Simulation summary

Within DFT (LDA), Pt2Ti2Sr (I4/mmm) is found to have a formation energy of -0.77 eV per atom.
Within hybrid DFT (HSE06), Al3Fe4Ge (Im-3m) (remark: doubtful) is found to have a formation energy of 0.17 eV per atom.
GaAl3Rb4Si2Ge2 (Imm2) was studied in DFT (r2SCAN), where its formation energy equals -0.16 eV per atom.
NbTaPdS4Se2 (Cm) was studied in rVV10, where its formation energy equals -0.85 eV per atom.
Within SOGGA, AuGeBi (P3m1) is found to have a formation energy of 0.03 eV per atom.
Within RPA@r²SCAN, ZnCuScMg (F-43m) is found to have a formation energy of -0.24 eV per atom.
Within DFT-PBEsol, Ti3Se (R-3c) is found to have a formation energy of -0.27 eV per atom.
Within r²SCAN+rVV10, Co6ZrHfSc4 (I4/mmm) (remark: doubtful: it includes the strain energy of another functional's geometry) is found to have a formation energy of -0.37 eV per atom.
Within DFT (r2SCAN), YWB4 (P6/mmm) is found to have a formation energy of -0.49 eV per atom.
Within PET-OMat-S (machine-learned potential), BaAu2As2 (P21/m) is found to have a formation energy of -0.56 eV per atom.
Tl2LaCsI6 (R3) was studied in hybrid DFT (HSE06), where its formation energy equals -1.42 eV per atom.
Within PET-OMat-S (machine-learned potential), Zn2Ag2Cu2Y (Imm2) is found to have a formation energy of -0.20 eV per atom.
Within DFT (r2SCAN), Ca3GeN3 (R-3) is found to have a formation energy of -0.99 eV per atom.
Within optB88-vdW, InAuMg2 (P4/mmm) is found to have a formation energy of -0.31 eV per atom.
SnZn2AuBa (I4mm) was studied in vdW-DF-C09, where its formation energy equals -0.44 eV per atom.
Ge2Sn3 (Imma) was studied in PET-OMAD-S (machine-learned potential), where its formation energy equals 0.05 eV per atom.
Within OFR2, Ag3AsSe4 (P-43m) is found to have a formation energy of -0.03 eV per atom.
CsYIn2I4Br2 (P1) was studied in optB86b-vdW (remark: doubtful: it includes the strain energy of another functional's geometry), where its formation energy equals -1.45 eV per atom.
LuCaNaF6 (P3) was studied in DFT (LDA), where its formation energy equals -4.03 eV per atom.
Within DFT (r2SCAN), RhCu2Al3 (Cmmm) is found to have a formation energy of -0.56 eV per atom.
Within DFT-PBEsol, HgAsP (R3m) is found to have a formation energy of 0.09 eV per atom.
Within DFT-PBEsol, Al2Mo3Nb3 (Pmm2) is found to have a formation energy of -0.22 eV per atom.
Lu2Ba3O6 (I4/mmm) was studied in MACE-MPA-0 (machine-learned potential), where its formation energy equals -3.17 eV per atom.
Ir2HfTi (P4/mmm) was studied in DFT (LDA), where its formation energy equals -0.87 eV per atom.